First-principles data

crystal & symmetry & system & functional & work function [eV] \\
\hline
HfLa4As5 & I4, tetragonal & (110)-oriented surface, 13.3 Å slab & r²SCAN+SOC & 2.6 \\